Simulation summary

compound; symmetry; method; bandgap pressure coefficient αP [meV/GPa]; calculated change in band gap per unit volumetric strain [eV]; calculated dE_g^dir/d ln V [eV]; bulk modulus [GPa]
CaAsS₃; P2₁/c; r²SCAN; -27.0; 0.88; 0.45; 32.8